First-principles data

According to HSE06, ordered Cd0.25Zn0.75Te [P-4m2, No. 115] ((001)-plane biaxial strain: -1.6%) has a calculated min. direct gap of 2.001 eV.
At the PBEsol level, Sr2Sn4Sb3As [Cm, No. 8] (remark: doubtful: the gap is so narrow that the bands may be crossed or inverted) shows a calculated min. direct gap of 0.280 eV.
At the HSE06 level, Li2BaSrAs2 [P-3m1, No. 164] (fixed Li2BaSrP2 cell) shows a calculated min. direct gap of 1.663 eV.
At the sX-LDA level, SnHfSiGeO7 [P1, No. 1] shows a calculated min. direct gap of 3.840 eV.
According to LDA, Ti3TeO5 [P31m] has a calculated min. direct gap of 1.433 eV.
According to HISS, GeSi5C6 [Pmm2] has a calculated min. direct gap of 2.686 eV.
At the HSE06 level, Cu2InGaSe4 [I-42m, No. 121] shows a calculated min. direct gap of 0.848 eV.
According to mTASK, MgPb5SSe5 [P2/m] (+4.5% biaxial strain in the (001) plane) has a calculated min. direct gap of 1.486 eV.
According to r²SCAN-L, Cu2GeS2Te [Imm2] (+2% uniaxial strain along [010]) has a calculated min. direct gap of 0.213 eV.
At the PBEsol level, Sc2SbAsO6 [R3m, No. 160] ((10-10)-plane biaxial strain: +1.6%) shows a calculated min. direct gap of 3.909 eV.
According to HSE06+D3(BJ), rhombohedral WS2 has a calculated min. direct gap of 2.337 eV. As measured, WS2 (R3m) has a smallest direct gap of 2.06 eV (3R, 77 K, A exciton transition energy, exciton binding not added).
At the PBEsol level, Li2PbGeS3Se [Cm, No. 8] ((010)-plane biaxial strain: +2%) shows a calculated min. direct gap of 2.010 eV.